Task: estimate the revPBE result for trigonal MgZnO2 in #156 (ordered P3m1 structure with 33% unlike-atom pairs) (remark: doubtful: it includes the strain energy of another functional's geometry).
Answer: formation energy -1.88 eV atom⁻¹

Task: estimate the PET-OMat-S (machine-learned potential) result for rhombohedral K3NaFeCl6 in #166.
Answer: formation energy -1.71 eV atom⁻¹

Q: What does PBEsol give for HfZr3Se8 in Pmm2?
A: The formation energy is -1.08 eV atom⁻¹.

Q: What does r²SCAN give for orthorhombic Ag3Ga4 in #38?
A: The formation energy is 0.10 eV atom⁻¹.

Task: estimate the PBE+U result for orthorhombic K2GdIn7 in #63.
Answer: formation energy -0.20 eV atom⁻¹

Task: estimate the PBE result for monoclinic MoMnN in #13.
Answer: formation energy -0.24 eV atom⁻¹

Task: estimate the rev-vdW-DF2 result for monoclinic Pb4SSe2Te in #6.
Answer: formation energy -0.52 eV atom⁻¹

Task: estimate the SCAN result for Ga2AlN3 in P3m1 (P3m1 order with 17% unlike pairs) (remark: doubtful: it includes the strain energy of another functional's geometry).
Answer: formation energy -0.91 eV atom⁻¹

Task: estimate the WC result for rhombohedral Sn2SSe in #166 (remark: doubtful: it includes the strain energy of another functional's geometry).
Answer: formation energy -0.44 eV atom⁻¹

Q: What does WC give for trigonal Zn6S2Se3Te in #156 (remark: doubtful: it includes the strain energy of another functional's geometry)?
A: The formation energy is -0.64 eV atom⁻¹.

Q: What does PBE give for tetragonal HfZr4Se10 in #87?
A: The formation energy is -1.04 eV atom⁻¹.

Task: estimate the r²SCAN result for CoNiO2 in P4/mmm (remark: not the ground state; doubtful: it includes the strain energy of another functional's geometry).
Answer: formation energy -1.03 eV atom⁻¹